First-principles data

Crystal & Case & Functional & Remark & Ti 2p3/2 core-level shift with respect to the substrate line [eV] & Ti 2p3/2 CLS in the initial-state approximation, relative to the substrate peak [eV] & Ti 2p3/2 core-level shift from the substrate line (final-state part only) [eV] \\
\hline
bare TiN (100) substrate & surface Ti atom (bonded to 5 N, and to Cl of the adsorbate; level with the adsorbate-free surface's top heavy atom; one of 5 alike) beside the adsorbed product of the step MoCl5 → MoCl4* + Cl*, at a coverage of 0.86/nm² & r2SCAN ΔSCF on r2SCAN+rVV10 geometries & its lab check passed, but had no case like this; the product may have lower forms & -0.29 & 0.38 & -0.67 \\